Simulation summary

the reaction H2O* → OH* + H* on Ru(10-15) precovered with 2.2 tmm per nm², 1.35 nm² cell, tmm: trimethylenemethane by optB88-vdW//rev-vdW-DF2 (remark: the same calculation in rev-vdW-DF2 missed its lab check on clean surfaces' barriers; the layer rearranges into a lower form than its reference; the layer has a lower arrangement that the search missed; counts from the reactant's rearranged layer; the search may have missed a lower arrangement of the layer) -> activation barrier from the adsorbed reactant 0.67 eV
the reaction N2H4* → NH2NH* + H* on Ir(111) precovered with 7.8 Cl per nm², 1.03 nm² cell by optB88-vdW//rev-vdW-DF2 (remark: the same calculation in rev-vdW-DF2 missed its lab check on clean surfaces' barriers; the layer rearranges into a higher form than its reference, and a lower one may exist; the barrier may be too high, as the path starts above the reactants' lowest state; the search may have missed a lower arrangement of the layer) -> activation barrier from the adsorbed reactant 1.69 eV
dissociation of adsorbed Si₂H₆ to adsorbed SiH₃SiH₂ and H on Mo(110) with 2.3 preadsorbed acetylacetonate ligands per nm², 1.75 nm² cell, acac: acetylacetonate by rev-vdW-DF2 (remark: this method missed its lab check on clean surfaces' barriers; it may split as it lands; the layer has a lower arrangement that the search missed; further bonds break past the saddle) -> activation barrier from the adsorbed reactant 0.01 eV
dissociation of adsorbed CH₃CH₂I to adsorbed CH₂CH₂I and H on Rh(111) with 1.9 preadsorbed acetylacetonate ligands per nm², 1.57 nm² cell, acac: acetylacetonate by optB88-vdW//rev-vdW-DF2 (remark: the same calculation in rev-vdW-DF2 missed its lab check on clean surfaces' barriers) -> activation barrier from the adsorbed reactant 1.07 eV